[r2SCAN+rVV10] ordered Ta0.25Nb0.75As (C2) (remark: doubtful: it includes the strain energy of another functional's geometry): energy relative to the composition-weighted average of TaAs and NbAs in their I41md forms = -0.830 meV per atom